crystal  space group  functional  remark  E_form [eV/atom]
CaMg5AlGa  C2/c  optB86b-vdW  doubtful: it includes the strain energy of another functional's geometry  -0.13
Pt2Ta2SSe7  P3m1  PET-OMAD-S (machine-learned potential)  doubtful: it includes the strain energy of another functional's geometry  -0.60
Li4ZrS4  I-42m  HSE06  -  -1.45
Ba2IrHgN  P4/mmm  r2SCAN  -  -0.66